{"formula": "ordered Hf₀.₅Zr₀.₅O₂", "sg": "P1̄", "case": "substitutional arsenic on the oxygen site, ordered alloy, Wyckoff position 2i with 1 Hf, 2 Zr and 1 O neighbors at an average distance of 2.20 Å", "xc": "DFT-r2SCAN", "unpaired-spin count for q = +7": 0.0, "unpaired-spin count for q = +5": 0.0, "unpaired-spin count for q = +3": 0.0, "unpaired-spin count for q = +2": 1, "unpaired-spin count for q = +1": 0.0, "unpaired-spin count for q = -1": 0.0}
{"formula": "reaction Ni(dmap)2* → Ni(CH3N(CH3)CH2C(CH3)O)(dmap)* + H* on Al/Ni-terminated NiAl(110) precovered with 11.0 H per nm²", "case": "1.64 nm² cell, dmap: 1-dimethylamino-2-propoxide", "xc": "harmonic transition-state theory on optB88-vdW//rev-vdW-DF2", "remark": "the same calculation in rev-vdW-DF2 missed its lab check on clean surfaces' barriers; the saddle has no imaginary mode on a rigid slab; any barrier to entering the layer is left out; may be too fast, as any rise to the separated fragments isn't counted", "common logarithm of the reaction probability per surface collision from the gas phase at 300 °C, layer blocking not included": -0.2}
{"formula": "zinc-blende Si₀.₅Ge₀.₅", "case": "substitutional mercury on the silicon site, an ordered alloy, charge 0, spin 1, about C3v symmetry, nucleus: Hg with 4 Ge at 2.49 to 2.59 Å, part of the defect, 2.59 Å from the atom with the most spin", "xc": "DFT-HSE06", "remark": "the ground state is unsure; the isotropic part lacks core polarization", "¹⁹⁹Hg principal hyperfine constant A_1 (smallest in magnitude) [MHz]": -371, "principal ¹⁹⁹Hg hyperfine coupling of middle magnitude [MHz]": -371, "largest-magnitude principal value of the ¹⁹⁹Hg hyperfine tensor [MHz]": -581}
{"formula": "the reaction Ru(CH3)Cp(CO)2* → Ru(CH2)Cp(CO)2* + H* on Ru(0001) precovered with 10.1 H per nm²", "case": "1.59 nm² cell", "xc": "harmonic transition-state theory on optB88-vdW//rev-vdW-DF2", "remark": "the same calculation in rev-vdW-DF2 missed its lab check on clean surfaces' barriers; the search may have missed a lower arrangement of the layer; may be too fast, as any rise to the separated fragments isn't counted", "log₁₀ of the forward rate constant k_f (s⁻¹) at 200 °C": 7.8, "log₁₀ of the forward rate constant k_f (s⁻¹) at 300 °C": 8.7, "log₁₀ of the forward rate constant k_f (s⁻¹) at 400 °C": 9.3, "common logarithm of the reaction probability per surface collision from the gas phase at 300 °C, layer blocking not included": 0.0}
{"formula": "Ga1 N1", "sg": "P6₃mc", "case": "(101̄0) cleavage through a layer of substitutional Y on Ga sites, wurtzite, 1.51 Y atoms/nm² (1 per 4 primitive surface cells), charge-neutral supercell, cleaved across an interlayer spacing of 1.84 Å, both faces terminated by Ga and N", "xc": "PBEsol on rescaled r²SCAN geometries", "remark": "not checked against measurements", "change in work of separation per Y solute atom vs. the undoped crystal, without surface relaxation [eV]": -0.84, "peak cohesive stress in unrelaxed cleavage, approximated by the stress at r2SCAN's peak-stress opening [GPa]": 34.0, "estimated change in peak cohesive stress (σ_max − σ_max,pure)/σ_max,pure at the r2SCAN peak-traction opening [%]": -5.7}
{"formula": "β-Si3N4(0001) with 6.0 NH2 and 6.0 NH per nm²", "case": "band of the antisymmetric N-H stretch of weakly hydrogen-bonded NH2 bonded to Hf and Si (one mode per cell) at the reacting site after the step N-H* + HfBr4 → N-HfBr3* + HBr, 1.5 nm² cell", "xc": "rev-vdW-DF2", "remark": "not checked against measurements; the product may have lower forms", "IR intensity per cell with the field normal to the surface [km/mol]": 22}
{"formula": "initially unpassivated gold (100) surface with iodine adsorbed to an areal density of 3.0 atoms/nm²", "case": "reaction I(g) → I(surface), 1.34 nm² surface cell", "xc": "r²SCAN+rVV10", "remark": "this method missed its lab check", "ΔE_r averaged over coverage from 0 to this value [eV]": -2.59}
{"formula": "non-crystalline In–Ga–Zn oxide with [In]:[Ga]:[Zn] = 5:1:6", "case": "O atom (bonded to 1 In, 1 Ga and 1 Zn; to 2 In, 1 Ga and 1 Zn without the defect; 3.22 Å from the defect) at an O vacancy (charge +2; the missing O was bonded to 2 In and 2 Zn; nearest metals In at 2.2 Å, Zn at 2.5 Å, Zn at 2.5 Å, Zn at 2.9 Å and Zn at 3.2 Å)", "xc": "LAK on r²SCAN geometries", "remark": "such values missed their lab check; a learned potential made the glass; includes a lasting rearrangement of the glass", "¹⁷O quadrupolar coupling constant C_Q [MHz]": 5.17}